Calculated properties

crystal, case, theory, remark, result
clean TiN(100), "C atom (bonded to 2 H, N and C; one of 2 alike) of intact adsorbed trimethyl(pyrrolidino)silane, coverage 0.86 per nm²", r2SCAN on r2SCAN+rVV10 geometries, the hole is probably overscreened in this small cell, "QTAIM charge of C in the presence of the core hole, including the hole's charge -0.78 e; ΔN_Bader of the adsorbate (core-hole state minus ground state, overestimates charge transfer) 0.53"
gas-phase dissociative ionization e⁻ + AlCl2(hfac) → AlCl2⁺ + hfac + 2 e⁻, hfac: hexafluoroacetylacetonato, B2GP-PLYP-D3(BJ)//ωB97X-D3(BJ), not checked against measurements, "E_th (thermochemical, 0 K) 13.88 eV"
an adlayer of atomic N on Pt(111), 1.29 nm² cell, rev-vdW-DF2, -, "WF at 0.8 per nm² 5.94 eV; q_Bader per adsorbate (average, 0.8 nm⁻²) -0.62 e; WF at 2.3 per nm² 5.98 eV; q_Bader per adsorbate (average, 2.3 nm⁻²) -0.61 e; WF at 4.7 per nm² 6.08 eV; q_Bader per adsorbate (average, 4.7 nm⁻²) -0.59 e"
Ir(111) (clean surface), "surface Ir atom (bonded to 9 Ir, and to O of the adsorbate; 0.1 Å above the adsorbate-free surface's top heavy atom; one of 2 alike) beside intact adsorbed HCHO, coverage 0.98 per nm²", r2SCAN on r2SCAN+rVV10 geometries, "at best metastable, as a reacted form is lower", "Bader atomic charge q(Ir) in the electronic ground state 0.14 e; QTAIM charge of Ir in the presence of the core hole, including the hole's charge -0.02 e"
the gas-phase reaction Sc2Br6 → 2 ScBr3, -, ωB97M-V//PBE0-D3(BJ), not checked against measurements, ΔH_d at 298 K (dissociation) 189.0 kJ mol⁻¹
c-silicon, "V_Si–Zn_Si, charge -1, spin 1/2, about Cs symmetry, nucleus: Si with 3 Si at 2.36 to 2.39 Å and 1 Zn at 2.78 Å, with the most spin", HSE06, the isotropic part lacks core polarization, ²⁹Si A-tensor principal component of least magnitude -242 MHz; ²⁹Si principal hyperfine coupling constant (intermediate in magnitude) -243 MHz; ²⁹Si HF tensor principal value A_ii (largest in magnitude) -311 MHz
a-Si3N4 surface bearing 4.3 NH2 groups and 4.3 NH groups per nm², "bis(tert-butylimido)bis(dimethylamido)molybdenum adsorbed, 2.33 nm² cell, gas at 10 Pa", transition-state theory on r2SCAN+rVV10, not checked against measurements; one patch of a glass that a learned potential made; the slab has a lower form, "log10 of the equilibrium fractional coverage by the intact molecule at 250 °C, ignoring reactions -5.2"
"rearranged form of amorphous InGaZnO4 with OH, after replacing 0.9 OH per nm² by F", "reaction OH(surface) + HF(g) → F(surface) + H2O(g), 1.16 nm² cell", RPBE//r2SCAN+rVV10, not checked against measurements; one patch of a glass that a learned potential made, average ΔE of reaction over the coverage range from zero to the present coverage -0.48 eV